{"formula": "clean Ir(111)", "case": "surface Ir atom (bonded to 9 Ir, and to Cl of the adsorbate; 0.1 Å above the adsorbate-free surface's top heavy atom; one of 3 alike) beside intact adsorbed GeCl4, θ = 0.98 nm⁻²", "xc": "r2SCAN+rVV10", "remark": "partly dissociated, with a bond stretched by over 18%; at best metastable, as a reacted form is lower", "minimum bond distance r_min(Ir–Ir) [Å]": 2.71, "maximum Ir–Ir bond length [Å]": 2.75, "length of the Ir-Cl bond to the adsorbed species [Å]": 2.39}